MACE-MPA-0 (machine-learned potential) run on trigonal TaVMoC₃ in P3m1, no. 156 finished: E_f = -0.31 eV/atom
DFT-PBEsol run on monoclinic IrCoGeSi in P2₁, no. 4, +1% [001] uniaxial strain finished: energy relative to the unstrained structure = 0.333 meV/atom, uniaxial tensile stress (negative in compression) = 0.867 GPa
DFT (LDA) run on orthorhombic ordered Ge₀.₂₅Si₀.₇₅C in Pmm2, no. 25, ε_biax = -3% in the (001) plane finished: V/N = 10.3 Å3/atom
rev-vdW-DF2 run on trigonal HfMoSe₃Te in P3m1, no. 156, ε_biax = +2% in the (0001) plane finished: out-of-plane strain normal to (0001) = -1.017 %
GFN1-xTB (tight binding) run on zinc-blende AlP in F-43m, no. 216, ε_biax = -3% in the (110) plane finished: energy relative to the unstrained structure = 17.78 meV/atom, mean in-plane stress (negative in compression) = -4.521 GPa
SevenNet-0+D3(BJ) (machine-learned potential) run on GeSi6C7 in R3m finished: single-crystal elastic constant C44 = 105.1 GPa, νH = 0.265, theoretical Vickers hardness (Hv, empirical model) = 18.23 GPa, vL (polycrystal) = 10.15 km s⁻¹, aggregate shear-wave velocity VS = 5.738 km s⁻¹, Debye temperature (elastic) = 867.1 K
DFT (LDA) run on monoclinic ZrTi₂N₃ in C2/m, no. 12, ordered Immm structure finished: D(E) averaged from about 0.4 eV below to about 0.4 eV above EF = 0.428 states/eV per atom
DFT-PBEsol run on orthorhombic ordered Si₀.₅Ge₀.₅O₂ in Cmmm, no. 65 finished: lowest zone-centre optic mode frequency (negative when imaginary) = 181.6 cm-1, direction-averaged optical dielectric constant = 3.886, orientationally averaged refractive index in the long-wavelength limit = 1.971